Simulation summary

[r²SCAN-L] orthorhombic Nb₂WMo₉ intermetallic (space group Immm): theoretical bandgap energy = 0.0 eV
[LDA] tetragonal TiZnBi intermetallic (space group I4/mmm), under +1.8% shear between [110] and [001]: theoretical bandgap energy = 0.0 eV
[N12-SX] monoclinic RbGeH₂ (space group C2): theoretical bandgap energy = 2.7 eV
[r²SCAN] anatase-type ZrO2 (space group I41/amd): theoretical bandgap energy = 4.5 eV [measured: ZrO2 (phase not stated): band gap = 5.8 eV]
[HSE06] RuSn (space group P63/mmc): theoretical bandgap energy = 0.0 eV
[HISS] tetragonal zirconium titanium nickel germanide ZrTiNi₂Ge₄ (space group P4mm): theoretical bandgap energy = 0.0 eV
[LDA] In2AlBP4 (space group Amm2): theoretical bandgap energy = 0.3 eV
[HSE06] zinc-blende MgSe, under biaxial strain of +2.4% in the (111) plane, other dimensions fixed: theoretical bandgap energy = 3.3 eV [measured: unstrained MgSe (zinc blende, F-43m): band gap = 4.05 eV (300 K)]
[evGW0@PBEsol] trigonal cadmium titanium tungsten oxide CdTiWO₆ (space group P312): theoretical bandgap energy = 4.5 eV
[LDA] Ag2PtF6 (space group R-3), +0.75% shear strain between [1-100] and [0001] (remark: doubtful: it relaxed to a cell whose proportions differ from the given one's by over 8%): theoretical bandgap energy = 1.9 eV
[vdW-DF-cx] AcBr2I (space group Cmcm), +1% uniaxial strain along [010]: theoretical bandgap energy = 2.8 eV
[TM] rhombohedral gallium telluride GaTe (space group R3̄m), +1.5% [112̄0] uniaxial strain: theoretical bandgap energy = 0.2 eV [measured: unstrained GaTe (layered, C2/m): band gap = 1.8 eV (0 K)]
[HSE06] rhombohedral cesium potassium indium chloride CsK₂InCl₆ (space group R3), (0001) plane strained biaxially by +1%: theoretical bandgap energy = 5.2 eV
[HSEsol+SOC] orthorhombic strontium calcium tin oxide SrCaSn₂O₆ (space group Imm2): theoretical bandgap energy = 3.7 eV
[SCAN+rVV10] KPtO6I (space group P312), +1.5% biaxial strain in the (11-20) plane: theoretical bandgap energy = 2.5 eV
[LDA] tetragonal cesium barium chloride CsBaCl₃ (space group P4/mbm), keeping the CsSrCl₃ lattice: theoretical bandgap energy = 4.9 eV
[HSE06] orthorhombic Sc₂AgGa₃ intermetallic (space group Pmm2), at p = 16 GPa: theoretical bandgap energy = 0.0 eV
[PBEsol] monoclinic tin platinum oxide SnPt₃O₈ (space group C2/m): theoretical bandgap energy = 0.5 eV
[LDA] orthorhombic GeO (space group Pca2₁): theoretical bandgap energy = 2.0 eV
[LDA] tetragonal Mg₂ScAg intermetallic (space group P4mm): theoretical bandgap energy = 0.0 eV
[HISS] CoPd8 (space group I4/mmm): theoretical bandgap energy = 0.0 eV
[MVS] BAl2P2As (space group P3m1): theoretical bandgap energy = 1.1 eV
[DD-r²SCANH] monoclinic AlInGaBAs₄ (space group Pm), at p = 1.5 GPa: theoretical bandgap energy = 1.0 eV
[HSE06] rhombohedral Pb₄SSe₂Te (space group R3m), (112̄0) plane strained biaxially by +1.5%: theoretical bandgap energy = 0.9 eV